Computed values

C12H24AgI3S6 [#12] / r2SCAN+rVV10 / ⟨q_Bader⟩(Ag) 0.45 e / ⟨q_Bader⟩(C) -0.10 e / ⟨q_Bader⟩(H) 0.06 e / ⟨q_Bader⟩(S) 0.00 e / ⟨q_Bader⟩(I) -0.24 e
Ba3SnGe2O8 [#164] / r2SCAN / mean Ba Bader volume 24.6 Å3 / mean Sn Bader volume 17.1 Å3 / mean Ge Bader volume 8.0 Å3 / mean O Bader volume 16.0 Å3
Ba3In2Si2 [#71] / r2SCAN / ratio of absorption cross-section to particle volume for a small sphere suspended in water at wavelengths of 400 to 700 nm 13 μm²/μm³ / ratio of absorption cross-section to particle volume for a small sphere suspended in water at wavelengths of 700 to 1350 nm 4.6 μm²/μm³
CaLaYAg [#99] / r2SCAN / total magnetic moment per atom 0.01 μB/atom
C2H8NO6P [#14] / r2SCAN+rVV10 / mean C Bader volume 6.8 Å3 / mean H Bader volume 2.6 Å3 / mean P Bader volume 2.9 Å3 / mean O Bader volume 16.8 Å3 / mean N Bader volume 12.6 Å3
Sc2CoNiAl [#44] / r2SCAN / interband ε_2 at 0.5 eV 48 / interband ε_2 at 0.75 eV 32 / interband ε_2 at 1 eV 23 / interband ε_2 at 1.25 eV 21 / interband ε_2 at 1.5 eV 24 / interband ε_2 at 2 eV 22
Ce2PdIn8 [#123] / r2SCAN / per-atom electron population of the occupied In(5s) states 1.1 / band center ε_5s − E_F of occupied In states -5.48 eV / per-atom electron population of the occupied In(5p) states 1.8 / band center ε_5p − E_F of occupied In states -2.92 eV
ScHfGe4 [#38] / r2SCAN / elastic shear modulus 72.4 GPa / E-modulus 175 GPa / ν 0.21 / calculated density 7.87 g cm⁻³ / bulk modulus −V(∂P/∂V) 98.4 GPa / universal elastic anisotropy index 0.37
Rb3LaTb2Se6 [#12] / r2SCAN+rVV10 / formation energy per atom -2.05 eV per atom
C10H13BrO4S [#2] / r2SCAN+rVV10 / energy offset between the first and second valence bands 0.01 eV
K2AgS8O26 [#2] / r2SCAN / ΔE_hull 0.0 meV per atom / cohesive energy 4.09 eV per atom / calculated density 2.59 g cm⁻³
AgBi2S4 [#227] / r2SCAN+rVV10 / sulfur electric field gradient (EFG) asymmetry parameter 0.00 / S quadrupolar coupling magnitude 6.39 MHz / highest S NQR frequency 3.20 MHz
Heusler Co2TiAl [#225] / r2SCAN / interband ε_2 at 3 eV 24 / interband ε_2 at 5 eV 7.5
Zn3Ga2Al3 [#71] / r2SCAN / single-crystal elastic constant C44 11.3 GPa / single-crystal elastic constant C55 10.7 GPa / single-crystal elastic constant C66 15.1 GPa
Mn15SnO24 [#148] / HSE06 / calculated electronic band gap 0.13 eV
AgSe6Cl2 [P-1] / r2SCAN+rVV10 / atomic volume 25.3 Å3/atom